Computed values

| Compound | Symmetry | Theory | net magnetic moment μ [μ_B/atom] |
|---|---|---|---|
| PbMnWO6 | P312, no. 149 | vdW-DF-C09 | 0.33 |